Calculations on VIr in Pmma, No. 51 (on the lattice of CrIr) with HSE06 hybrid DFT yield a lowest q = 0 optical phonon frequency ν_opt (minus sign if imaginary) of 88.24 cm^-1.
With HISS, we obtain for Ir₄P₄Te₃S in R3, No. 146 (-3% biaxial strain in the (0001) plane) a calculated lowest direct bandgap of 2.653 eV, an E_strain of 35.35 meV/atom and a mean biaxial stress (tension positive) of -11.39 GPa.